- AlLuN2 (I4_1/amd): HSE06@PBE computed electronic band gap 2.38 eV
- GaCuNiCo (F-43m): RPBE computed electronic band gap 0.00 eV
- Ag3Li (I4/mmm), +0.5% (001) biaxial strain: revPBE+D3(BJ) computed electronic band gap 0.00 eV
- B3NP2 (P3m1): HSE06 hybrid DFT computed electronic band gap 1.27 eV